Simulation summary

rev-vdW-DF2//r2SCAN+rVV10 run on Hf(NMe2)4 adsorbed on hydroxylated monoclinic HfO2(-111), with 2.3 terminal OH, 2.3 bridging OH and 2.3 H2O per nm², coverage 0.76 per nm², reacted: split into HfC6H19N3 (with H from the surface, on Hf and O) and C2H7N (with H from the surface, unbound), 1 Hf-N bond opened (remark: not checked against measurements; other products may be lower) finished: reactive chemisorption energy, gas-phase reference (negative = exothermic) = -3.44 eV
harmonic transition-state theory on optB88-vdW//rev-vdW-DF2 run on *SiF2 → *SiF + *F on t-WSi2(112) (tetragonal phase, Si-terminated) (remark: the same calculation in rev-vdW-DF2 missed its lab check on barriers; the surface itself rearranges) finished: log10(k_f/s⁻¹) at 200 °C = 4.0, log10(k_f/s⁻¹) at 300 °C = 5.5, log10(k_f/s⁻¹) at 400 °C = 6.5, common logarithm of the rate constant of the back reaction in s⁻¹ per site, at 300 °C and unit coverages = 5.3, log10 of the reaction probability per gas-surface collision at 300 °C = 0.0
RPBE//rev-vdW-DF2 run on step MoF5* + B* → MoF4* + BF* on Mo(110) with a preadsorbed B coverage of 23.2 nm⁻², surface cell area 1.12 nm² (remark: the barrier may be too high, as the path starts above the reactants' lowest state; only an estimate, as no saddle converged) finished: ΔE_a,app (covered − clean), with gas-phase reference states = 0.95 eV
r2SCAN on r2SCAN+rVV10 geometries run on Si(111), with one H on each top Si atom, Mo atom (in ClMoO2; bonded to 2 O and Cl, and to Si of the surface) of the adsorbed product of the step Si-H* + MoO2Cl2 → Si-MoO2Cl* + HCl, coverage 0.87 per nm² (remark: the product may have lower forms; less sure, as electrons probably drifted into a level that the hole pulls down) finished: final-state Bader charge of Mo, including the core-hole charge = 1.58 e, Bader electron gain ΔN of the adsorbate in response to core ionization (overestimates the transferred charge) = 0.85
optB88-vdW//rev-vdW-DF2 run on cleavage of bromine from surface-bound SiH2Br, with SiH2 and Br both staying adsorbed, on C54-TiSi2(111) terminated by silicon (remark: not checked against measurements) finished: ΔE of reaction with adsorbates at infinite separation = -0.05 eV
r2SCAN+rVV10//rev-vdW-DF2 run on CH2CH(CH)O adsorbed on Rh(211) (remark: the same calculation in rev-vdW-DF2 missed its lab check; the slab's lower magnetic state isn't used) finished: formation energy relative to CH4(g), H2O(g) and H2(g) = 3.00 eV
harmonic transition-state theory on r2SCAN+rVV10//rev-vdW-DF2 run on bond scission in MoOI* yielding MoO* + I* on hexagonal MoSi2(10-11) terminated by Si atoms (remark: the same calculation in rev-vdW-DF2 missed its lab check on barriers; the surface itself rearranges) finished: common logarithm of the rate constant of the back reaction in s⁻¹ per site, at 300 °C and unit coverages = 7.5
r2SCAN + SOC + Boltzmann transport with a constant mean free path run on B19 WIr (Pmma), r2SCAN structure, axes b < a < c (remark: the same calculation in r2SCAN missed its lab check) finished: 1/(e·abs(mean R_H)) at 295 K = 4.55 ×10²² cm⁻³, Hall mobility per nm of mean free path at 295 K = 1.62 cm²/(V s)
r2SCAN-D4//ωB97X-D3(BJ) run on gaseous ReH4, name: rhenium tetrahydride finished: relative electronic energy of the quartet state (doublet = 0) = 0.12 eV
rev-vdW-DF2//r2SCAN+rVV10 run on bare W(110), reaction HfCl4 → HfCl3* + Cl* at a full inhibitor layer of iodoethane (bound by EtI → C2H4* + I* + ½ H2; 2.7 per nm²), less one molecule per cell,, 1.48 nm² cell (remark: not checked against measurements; a lower path may exist; from a constrained structure, not a true saddle; the inhibitors move aside, over an unknown barrier; the reference layer relaxed to a lower form; the top may be a constrained point on the way into the layer) finished: transition-state energy relative to the separated reactants = -0.49 eV, transition-state energy difference between the inhibited and uninhibited surfaces (inhibited − uninhibited, each at its best site) = 2.13 eV
LAK on r2SCAN geometries run on amorphous 1:1:2 indium-gallium-zinc oxide, Zn atom (bonded to 5 O at 2.01 to 2.18 Å), pristine, quenched model 6 (remark: such values missed their lab check; a learned potential made the glass) finished: ⁶⁷Zn NMR quadrupolar coupling parameter C_Q = -10.0 MHz
rev-vdW-DF2 run on atomic phosphorus on the Si-terminated (011) face of RhSi with the MnP structure (lattice axes b < a < c), surface cell area 1.58 nm² (remark: at best metastable in rev-vdW-DF2; lies above a mixture of thinner and denser layers in rev-vdW-DF2) finished: Φ(θ = 15.8 nm⁻²) = 4.79 eV, average Bader charge per adsorbate at a coverage of 15.8 nm⁻² = -0.11 e